crystal & space group & system & theory & remark & result \\
\hline
gaseous TeCl(NHtBu) & - & name: (tert-butylamido)chlorotellurium & binary-encounter-Bethe (BEB) theory on Hartree-Fock orbitals with an ωB97M-V threshold & not checked against measurements & electron-impact ionization rate coefficient (Maxwellian electrons, kT = 2 eV) 7.6e-16 m³/s; electron-impact ionization rate coefficient (Maxwellian electrons, kT = 3 eV) 5.1e-15 m³/s; electron-impact ionization rate coefficient (Maxwellian electrons, kT = 5 eV) 3e-14 m³/s; electron-impact ionization rate coefficient (Maxwellian electrons, kT = 10 eV) 1.5e-13 m³/s \\
cristobalite-like GeSe2 & I-42d & Te on Se's site & r2SCAN+rVV10 with HSE06 band edges + a polaron self-interaction correction & may be too deep & transition level above valence band (+1/0) 0.23 eV; transition level below conduction band (+1/0) 2.14 eV \\
amorphous InGaZnO4 slab bearing 6.9 OH per square nanometer of surface & - & band of the symmetric N-C stretch of CH2 bonded to C and N (mixed with the N-Si stretch of SiH2 bonded to N and O; rock of CH3 bonded to C; the lower in wavenumber of 2 such; one mode per cell) at the reacting site before the step O-H* + O-SiH2(NEt2)* → (O)2SiH2* + HNEt2 (earlier: SiH2(NEt2)2 binds at O-H and loses NEt2 as HNEt2), 1.2 nm² per periodic cell & rev-vdW-DF2 & not checked against measurements; one small patch, and a learned potential made the glass & infrared intensity (per cell, field normal to the surface) 0.3 km/mol \\
Mo4 cluster adsorbed on the clean (001) surface of monoclinic WO3 & - & lowest-lying isomer found, unreacted with the support & DFT-PBEsol & the same calculation in r2SCAN+rVV10 missed its lab check; an atom lies within the surface; may include a change of the surface itself; includes a change of depth between the clusters; rests on an intact structure that is metastable against reacting with the surface & energy to detach one atom as an isolated adatom -0.45 eV \\
monoclinic HfO2 & - & W_i center, M_tot = 1 μ_B at q = -1, M_tot = 0 μ_B at q = -2 & DFT-r2SCAN & this method missed its lab check & transition level above valence band (-1/-2) 4.33 eV; transition level below conduction band (-1/-2) 0.26 eV \\
GaAl3P4 & P-43m & Pb on Al's site, an ordered alloy & DD-RSH-CAM & spin-orbit coupling matters here, and is left out; a lower state may be missing; this method missed its lab check & transition level above valence band (+1/0) 2.02 eV; transition level below conduction band (+1/0) 0.44 eV \\
ZrAl3 by thermal atomic layer deposition, ZrCl4, Al(C2H5)3 (AB sequence), on Al-terminated D0_23-ZrAl3(110) & - & doses: 10 Pa for 2 s then 100 Pa for 10 s, with 5 s purges & a mean-field microkinetic model on r2SCAN+rVV10//rev-vdW-DF2 (worse than guessing on published processes) & this model missed its lab check; no growth of ZrAl3, with solid ZrC favoured; that may be false, as this functional puts deposition too far uphill & net Al growth per cycle (100 °C) 0.00 atoms/nm²; net Zr growth per cycle (100 °C) 0.00 atoms/nm²; net Al growth per cycle (200 °C) 0.00 atoms/nm²; net Zr growth per cycle (200 °C) 0.00 atoms/nm² \\
(001)-oriented polar orthorhombic HfO2 (space group Pca2_1) between short-circuited titanium-terminated TiN(111) electrodes & - & 8 cation planes thick, rock-salt TiN strained to fit the film, abrupt single-domain model, polarization counted from cubic fluorite, with 1 O added for each outermost cation at its top interface, polarized away from the top interface & r2SCAN+rVV10 & not checked against measurements & out-of-plane electric field in the film (negative if it opposes the polarization) -1.4 MV/cm \\
β-SiC & - & (V_C + P_Si) complex, 3C polytype, charge +2, spin 1/2, about C3v symmetry, nucleus: C with 4 Si at 1.88 to 1.89 Å, 4.68 Å from the atom with the most spin, mean of 3 alike & r2SCAN on HSE06 geometries & in a test radical the isotropic part was over 25% off the all-electron value & isotropic ¹³C hyperfine coupling a 6.26 MHz; axial ¹³C hyperfine coupling b (A∥ = a + 2b) 1.51 MHz \\
amorphous SiOCN with 11 at.% H (Si40O40N18C10H14 model) & - & reaction Si-O + CH3OH → Si-OCH3 + H-O of one molecule with one Si-O bond, for one 1.63 Å Si–O bond chosen for its low-energy transition state, attacked Si coordinated by 4 O, leaving O by 2 Si, Si–O–Si angle 156° & r2SCAN+rVV10 & this method missed its lab check on reaction energies; the glass is a bond-switching model & free energy of reaction (each gas at 1 bar, 25 °C) -0.27 eV; free energy of reaction (each gas at 1 bar, 400 °C) 0.43 eV; free energy of reaction (each gas at 1 bar, 900 °C) 1.30 eV \\
the reaction Si3H8* → SiH3SiH2SiH2* + H* on Si-terminated CoSi2(111) precovered with 2.7 Me-amd per nm² & - & 1.49 nm² cell, Me-amd: N,N'-dimethylacetamidinate & RPBE//rev-vdW-DF2 & the layer has a lower arrangement that the search missed; the clean surface's cell may differ in width; the clean surface's value is doubtful & energy of the transition state less that on the clean surface, both relative to the gas 1.47 eV \\
*SiH2CH3 → *SiHCH3 + *H on the Si/Ti-terminated Ti5Si3(0001) facet & - & - & r2SCAN+rVV10//rev-vdW-DF2 & the same calculation in rev-vdW-DF2 missed its lab check; run without spin, with rev-vdW-DF2's change with spin added; the program warned about an electronic state & activation barrier from the adsorbed reactant 0.78 eV \\
Si22C22O33H66 model of organosilicate glass (SiCOH) with a methyl-to-silicon ratio of 1 & - & reaction Si-CH3 + H2S → Si-SH + CH4 of one molecule with one Si-CH3 bond, attack on Si bonded to 3 O and 1 C, cleaving one 1.84 Å bond to C that carries 3 H and 1 Si, at 111°, 111° and 112° to that bond, site chosen for low TS energy & r2SCAN+rVV10 & the glass is a bond-switching model & zero-point correction to the energy of the molecule beside the bond before it reacts (relative to the free gas and the empty glass) 0.05 eV; zero-point correction to the transition-state energy (relative to the free gas and the empty glass) 0.02 eV; zero-point correction to the reaction energy (from the free gas and the empty glass, with the by-product removed to the gas) 0.07 eV \\
freestanding Al2O3 thin film with (010) surfaces and 10 cation layers derived from the bulk θ structure (C2/m) & - & Miller indices referred to a 11.8 × 2.9 × 5.6 Å cell, 3 H2O adsorbed per 64 Å² surface cell on each side & PBEsol on r2SCAN+rVV10 geometries & not checked against measurements; sensitive to the arrangement of H & magnitude of the difference between its faces' vacuum levels 0.00 eV \\
gaseous Hf(OMe)3(OSiMe3) & - & name: trimethoxo(trimethylsiloxo)hafnium & ωB97M-V//ωB97X-D3(BJ) & - & O 2p share of the orbital emptied by vertical ionization 46 %; C 2p share of the orbital emptied by vertical ionization 38 %; H 1s share of the orbital emptied by vertical ionization 6 %; Si 3p share of the orbital emptied by vertical ionization 4 %; root-mean-square radius of the orbital emptied by vertical ionization 2.5 Å \\
In-Ga-O in the amorphous phase (In:Ga at. ratio 2:1) & - & O atom (bonded to 4 In; 2.93 Å from the defect) at interstitial H (charge +1; as a hydroxyl; nearest metals In at 2.5 Å, In at 2.6 Å, Ga at 2.6 Å, In at 3.0 Å and In at 3.3 Å) & LAK on r2SCAN geometries & such values missed their lab check; a learned potential made the glass; the sign means little, as η is near 1 & quadrupole coupling C_Q of ¹⁷O -1.96 MHz \\